First-principles data

With r²SCAN+rVV10, we obtain for a surface Mo atom (bonded to H and 10 Mo, and to C and Hf of the adsorbate; 0.2 Å above the adsorbate-free surface's top heavy atom) beside reacted Hf(MeCp)2Me(OMe) (rearranged) on adsorbate-free Mo (110) facet (coverage 0.65 per nm²) (remark: other products may be lower) a bond distance R(Mo–H) of 1.84 Å, a smallest bond length d(Mo–Mo) of 2.67 Å, a longest Mo–Mo bond length of 3.23 Å, an interatomic distance of the Mo-C bond (substrate to adsorbate) of 2.39 Å and an interatomic distance of the Mo-Hf bond (substrate to adsorbate) of 2.91 Å.